DFT results

rev-vdW-DF2//r2SCAN+rVV10 gives the reaction RuEt(CO)2* + H2 → RuH(CO)2* + C2H6 on TiN(111), with a full layer of O in the places of the next N, and H on one O in three, carrying the product of O-H* + RuCpEt(CO)2 → O-RuEt(CO)2* + CpH (0.93 nm² cell) (remark: not checked against measurements; the precursor's own reaction is doubtful) a ΔE<sub>rxn</sub> (separated reactants → adsorbed products) of 0.89 eV, a ΔE<sub>rxn</sub> (separated reactants → separated products) of 1.24 eV and a byproduct desorption energy, E<sub>des</sub> of 0.35 eV. r2SCAN+rVV10 gives the reaction Hf(NMe2)4 → C8H23HfN4* + H* (by C-H scission; Hf(NMe2)4 = tetrakis(dimethylamido)hafnium) at a full inhibitor layer of aniline (bound by aniline → C6H6N* + ½ H2; 2.7 per nm²) on bare W(110) (1.48 nm² cell) (remark: an unconfirmed saddle; the inhibitors move aside, over an unknown barrier) a reacting C-H distance at the transition state of 1.63 angstrom, a reacting H-W distance at the transition state of 2.67 angstrom and a reacting C-W distance at the transition state of 3.74 angstrom. transition-state theory on r2SCAN+rVV10 predicts that the reaction Ru(tmm)(CO)3 → Ru(CO)3* + tmm* (Ru(tmm)(CO)3 = tricarbonyl(trimethylenemethane)ruthenium) at a full inhibitor layer of octylphosphonic acid (bound by OctPO3H2 → PC8H18O3* + ½ H2; 5.4 per nm²), less one molecule per cell, on Cu(111) (clean surface) (1.48 nm² supercell, gas pressure 10 Pa) (remark: not checked against measurements; a surface atom is drawn up, over an unknown barrier; from a constrained structure, not a true saddle; its electronic state is in doubt; the final products' energy is unknown; the inhibitors move aside, over an unknown barrier; the reference layer relaxed to a lower form; with estimated vibrations) has a lg(r<sub>net</sub> / s⁻¹) per site, competing pathways excluded, T = 150 °C of -42.4, a lg(r<sub>net</sub> / s⁻¹) per site, competing pathways excluded, T = 250 °C of -34.4 and a lg(r<sub>net</sub> / s⁻¹) per site, competing pathways excluded, T = 350 °C of -28.9. HSE06-D3(BJ)//r2SCAN+rVV10 gives tetrakis(ethylmethylamido)hafnium adsorbed on a full inhibitor layer of acetic acid (bound by AcOH + OH* → C2H3O2* + H2O; 6.7 per nm²) on a-HfO<sub>2</sub> with a surface OH coverage of 6.7 per nm² (1.19 nm² supercell) (remark: not checked against measurements; one patch of a glass that a learned potential made) an adsorption energy for molecular (undissociated) adsorption, negative if favorable of -1.00 eV. transition-state theory on rev-vdW-DF2//r2SCAN+rVV10 predicts that the reaction O-H* + TiBr4 → O-TiBr3* + HBr at a full inhibitor layer of (dimethylamino)trimethylsilane (bound by SiMe3(NMe2) + H* → SiC3H9* + C2H7N; 2.8 per nm²) on a-SiO<sub>2</sub> with a surface OH coverage of 4.1 per nm² (1.45 nm² supercell, gas pressure 10 Pa) (remark: not checked against measurements; one patch of a glass that a learned potential made; the slab has a lower form; with estimated vibrations) has a lg(k/s⁻¹) for the reaction starting from the adsorbed state, 400 °C of -4.0. r2SCAN+rVV10 gives the reaction Ru(tmm)(CO)3 → C7H5O3Ru* + H* (by C-H scission, on the surface's metal atoms; Ru(tmm)(CO)3 = tricarbonyl(trimethylenemethane)ruthenium) at a full inhibitor layer of aniline (bound by aniline → C6H6N* + ½ H2; 4.0 per nm²) on Ru(0001), with a quarter layer of O in hcp hollows (2×2) (1.76 nm² cell) (remark: an unconfirmed saddle; includes a rearrangement of the surface; the inhibitors move aside, over an unknown barrier) a net Bader charge of the reacting Ru atom at the TS of 0.16 e, a net Bader charge of the reacting C atom at the TS of -0.31 e and a net Bader charge of the reacting H atom at the TS of -0.06 e.